First-principles data

CaLiCsTe2 in I-4m2, no. 119 by HSEsol -> E_form -1.39 eV atom⁻¹
ScYS3 in Pnma, no. 62 by GGA-PBE -> E_form -2.02 eV atom⁻¹